Calculated properties

Q: What does r2SCAN give for CuPtRhS₄ (No. 74) (temp. 300 K)?
A: The lattice thermal conductivity along the a axis is 17 W/mK, the lattice thermal conductivity κl in the b direction is 22 W/mK and the κL,c is 17 W/mK.

Task: estimate the r2SCAN result for Y₃BiO₃ (No. 12) (temp. 300 K).
Answer: lattice thermal conductivity along the a axis 2.0 W/mK, lattice thermal conductivity κl in the b direction 2.6 W/mK and κL,c 1.6 W/mK

Task: estimate the r2SCAN result for RbCuF3 (I4/mcm) (at 300 K).
Answer: lattice thermal conductivity along the a axis 1.8 W/mK, lattice thermal conductivity κl in the b direction 1.8 W/mK and κL,c 3.5 W/mK

Q: What does r2SCAN+rVV10 give for HgZnSeS (No. 160) (temp. 300 K)?
A: The lattice contribution to the thermal conductivity is 1.7 W/mK, the isotopically pure lattice thermal conductivity is 1.7 W/mK, the lattice thermal conductivity at a crystallite size of 100 nm is 1.4 W/mK, the lattice thermal diffusivity is 1.0 mm²/s, the volumetric heat capacity at constant volume is 1.63 MJ/(m³ K) and the heat-capacity-weighted phonon–phonon linewidth in per cent of frequency is 5.2.

Task: estimate the r2SCAN+U result for AgCoInF₆ (No. 163) (temp. 300 K).
Answer: lattice contribution to the thermal conductivity 1.4 W/mK, isotopically pure lattice thermal conductivity 1.4 W/mK, lattice thermal conductivity at a crystallite size of 100 nm 1.2 W/mK, lattice thermal diffusivity 0.56 mm²/s, volumetric heat capacity at constant volume 2.47 MJ/(m³ K) and heat-capacity-weighted phonon–phonon linewidth in per cent of frequency 5.0

Q: What does r2SCAN+rVV10 give for AgAlTeS (No. 9) (temp. 300 K)?
A: The lattice thermal conductivity along the a axis is 1.1 W/mK, the lattice thermal conductivity κl in the b direction is 0.88 W/mK and the κL,c is 1.3 W/mK.

Task: estimate the r2SCAN result for La₆MgGe₂S₁₄ (No. 143) (temp. 600 K).
Answer: lattice thermal conductivity along the a axis 1.0 W/mK, lattice thermal conductivity κl in the b direction 1.0 W/mK and κL,c 1.3 W/mK

Task: estimate the r2SCAN+U result for GaCrWO₆ (No. 102) (temp. 300 K).
Answer: lattice thermal conductivity along the a axis 12 W/mK, lattice thermal conductivity κl in the b direction 12 W/mK and κL,c 10 W/mK